First-principles data

Compound & Case & Method & Remark & A$_{iso}$(⁹³Nb) [MHz] \\
\hline
monoclinic hafnium(IV) oxide & La at the Hf position paired with Nb at the Hf position, charge -1, spin 1/2, about C1 symmetry, nucleus: Nb with 7 O at 1.97 to 2.27 Å, part of the defect and with the most spin & PBEsol on HSE06 geometries & transition-metal guests' couplings missed their lab check; much of the isotropic part may be the PAW potential's error; the PAW potential put a test molecule's isotropic part far off; the orbital term is left out, and may be large & -143 \\